Compound, Case, Method, Remark, Result
the reaction CH3CCH2* → CH3C* + CH2* on Al/Cu-terminated θ-CuAl2(101), -, harmonic transition-state theory on rev-vdW-DF2, this method missed its lab check on barriers, "log10 of the forward rate constant in s⁻¹ (200 °C) -3.1; log10 of the forward rate constant in s⁻¹ (300 °C) -0.3; log10 of the forward rate constant in s⁻¹ (400 °C) 1.6; log10 of the backward rate constant in s⁻¹ (300 °C, per site at unit coverages) 7.5"
beta-gallium(III) oxide, "In–Mg defect pair (In_{Ga}–Mg_{Ga}), charge +1, spin 1, on the Ga site with 6 O at a mean 2.00 Å and the Ga site with 6 O at a mean 2.00 Å, about C1 symmetry, nucleus: Ga with 4 O at 1.81 to 1.92 Å, 1.92 Å from the atom with the most spin", PBEsol on HSE06 geometries, -, quadrupole coupling eQVzz/h of ⁶⁹Ga 24.2 MHz; net spin on the atom (in its Voronoi cell) -0.003 electrons